amorphous InGaZnO4 (cooled at 3 K/ps), 24 In atoms, defect-free, quenched sample 7; r2SCAN with semicore states (remark: such values missed their lab check, which had only other elements; a learned potential made the glass); average absolute nuclear quadrupole coupling constant C_Q of ¹¹⁵In across all sites 196 MHz; average magnitude of C_Q(¹¹⁵In) for the 9 In atoms bonded to 5 O 187 MHz; average magnitude of C_Q(¹¹⁵In) for the 13 In atoms bonded to 6 O 197 MHz
amorphous indium gallium zinc oxide with an atomic ratio of In:Ga:Zn = 10:1:1, pristine structure; r2SCAN with semicore states (remark: such values missed their lab check, which had only other elements; a learned potential made the glass); ¹¹⁵In C_Q magnitude averaged over sites and over 4 quenched models 214 MHz; average absolute indium-115 quadrupole coupling constant C_Q (smallest of 4 quenched samples) 208 MHz; largest site-averaged ¹¹⁵In C_Q magnitude among 4 quenched models 218 MHz; scatter (1σ) of the mean size of the quadrupole coupling C_Q of ¹¹⁵In (over 4 quenched samples) 4 MHz
amorphous indium gallium zinc oxide with an atomic ratio of In:Ga:Zn = 2:2:1, pristine structure; r2SCAN with semicore states (remark: such values missed their lab check, which had only other elements; a learned potential made the glass); ¹¹⁵In C_Q magnitude averaged over sites and over 8 quenched models 227 MHz; average absolute indium-115 quadrupole coupling constant C_Q (smallest of 8 quenched samples) 208 MHz; largest site-averaged ¹¹⁵In C_Q magnitude among 8 quenched models 248 MHz; scatter (1σ) of the mean size of the quadrupole coupling C_Q of ¹¹⁵In (over 8 quenched samples) 13 MHz
amorphous indium gallium zinc oxide with an atomic ratio of In:Ga:Zn = 1:3:6, 7 In atoms, defect-free quenched configuration #4; LAK on r2SCAN geometries (remark: such values missed their lab check, which had only other elements; a learned potential made the glass); average absolute nuclear quadrupole coupling constant C_Q of ¹¹⁵In across all sites 260 MHz; average magnitude of C_Q(¹¹⁵In) for the 3 In atoms bonded to 5 O 250 MHz; average magnitude of C_Q(¹¹⁵In) for the 4 In atoms bonded to 6 O 268 MHz
amorphous In-Ga-Zn oxide (In:Ga:Zn = 1:3:2), 12 In atoms, defect-free, quenched sample 2; LAK on r2SCAN geometries (remark: such values missed their lab check, which had only other elements; a learned potential made the glass); average absolute nuclear quadrupole coupling constant C_Q of ¹¹⁵In across all sites 206 MHz; average magnitude of C_Q(¹¹⁵In) for the 6 In atoms bonded to 5 O 219 MHz; average magnitude of C_Q(¹¹⁵In) for the 6 In atoms bonded to 6 O 193 MHz
amorphous indium gallium zinc oxide with an atomic ratio of In:Ga:Zn = 2:1:1, 36 In atoms, defect-free quenched configuration #1; r2SCAN with semicore states (remark: such values missed their lab check, which had only other elements; a learned potential made the glass); average absolute nuclear quadrupole coupling constant C_Q of ¹¹⁵In across all sites 219 MHz; average magnitude of C_Q(¹¹⁵In) for the 24 In atoms bonded to 5 O 225 MHz; average magnitude of C_Q(¹¹⁵In) for the 11 In atoms bonded to 6 O 207 MHz
amorphous In-Ga-O with In:Ga = 1:1, 36 In atoms, defect-free quenched configuration #2; LAK on r2SCAN geometries (remark: such values missed their lab check, which had only other elements; a learned potential made the glass); average absolute nuclear quadrupole coupling constant C_Q of ¹¹⁵In across all sites 217 MHz; average magnitude of C_Q(¹¹⁵In) for the 13 In atoms bonded to 5 O 216 MHz; average magnitude of C_Q(¹¹⁵In) for the 23 In atoms bonded to 6 O 217 MHz
amorphous In-Ga-Zn oxide (In:Ga:Zn = 3:2:1), 36 In atoms, defect-free, quenched sample 1; DFT-r2SCAN (remark: such values missed their lab check, which had only other elements; a learned potential made the glass); average absolute nuclear quadrupole coupling constant C_Q of ¹¹⁵In across all sites 208 MHz; average magnitude of C_Q(¹¹⁵In) for the 17 In atoms bonded to 5 O 236 MHz; average magnitude of C_Q(¹¹⁵In) for the 19 In atoms bonded to 6 O 183 MHz